DFT results

When CuSnPTe [R3m, #160] is calculated with PET-MAD-S 1.6 (machine-learned potential), the E_f is -0.1 eV atom⁻¹.
When TiNbGe2Si2 [F222, #22] is calculated with PBEsol, the E_f is -0.6 eV atom⁻¹.
We ran r2SCAN+rVV10+SOC on AuAg2Zn [I4/mmm, #139] and found that its E_f is -0.1 eV atom⁻¹.
When ordered Ba0.75Ca0.25AgSn [C2, #5] is calculated with r²SCAN, the E_f is -0.6 eV atom⁻¹.
When AgGa3As2Se2 [P-4m2, #115] is calculated with PET-MAD-S 1.6 (machine-learned potential), the E_f is -0.5 eV atom⁻¹.
When HfTiBS [R3m, #160] is calculated with r2SCAN+rVV10, the E_f is -1.3 eV atom⁻¹.
We ran r2SCAN+SOC on Ag2CuGeS4 [I-4, #82] and found that its E_f is -0.3 eV atom⁻¹.
We ran HSE06 on AgAl3 [C2/c, #15] and found that its E_f is 0.0 eV atom⁻¹.
When W2Ir3Zn [P4/mmm, #123] is calculated with LDA, the E_f is -0.3 eV atom⁻¹.
We ran WC on ordered Mg0.25Cd0.75S0.5Se0.5 [R3m, #160] and found that its E_f is -0.8 eV atom⁻¹.
When RbBrF2 [P6_3/mmc, #194] is calculated with LDA (remark: doubtful: it includes the strain energy of another functional's geometry), the E_f is -2.0 eV atom⁻¹.
When TiAu4Ag [C2/m, #12] is calculated with SevenNet-0 (machine-learned potential), the E_f is -0.2 eV atom⁻¹.
We ran PBEsol on AgAlSiTe2Se2 [C2, #5] and found that its E_f is -0.3 eV atom⁻¹.
We ran PET-MAD-S 1.6 (machine-learned potential) on Zn3Hg2Te5 [R3m] and found that its E_f is -0.4 eV atom⁻¹.
We ran HSE06 on L12 AuNi3 and found that its E_f is 0.1 eV atom⁻¹.
We ran PBEsol+SOC on VMo [Pm-3m, #221] and found that its E_f is -0.1 eV atom⁻¹.